Calculations on ordered LaAg2Ga1.5Al0.5 [P-4m2] with r²SCAN yield a bulk resistivity times mean free path along the axis where the product is largest of 17.0 ×10⁻¹⁶ Ω m².